According to r²SCAN, Cu2AgAu3 in P4/mmm, no. 123 has a principal component of the electric field gradient at the copper site of -0.82 ×10²¹ V/m², an EFG asymmetry parameter η at the Cu site of 0.00, a magnitude of e²qQ/h at the Cu site of 4.34 MHz, a highest ν_NQR(Cu) of 2.17 MHz, a principal component of the electric field gradient at the silver site of -2.18 ×10²¹ V/m² and an EFG asymmetry parameter η at the Ag site of 0.00.